Computed values

Task: estimate the r2SCAN+rVV10 result for a free-standing (001) film of 6 cation layers cut from β (C2/m) Ga2O3 (indexed on a 12.2 × 3.0 × 5.8 Å cell, 2×1 cell, with 2 × (O replaced by NH) on each face per 37 Å² cell) (remark: not checked against measurements).
Answer: surface stress σs parallel to the 6.08 Å side of the cell (+ tensile, − compressive) 2.11 N/m, surface stress f⊥ (perpendicular to the 6.08 Å cell edge, positive for tension) 0.39 N/m and absolute shear surface stress along the 6.08 Å lattice vector 0.49 N/m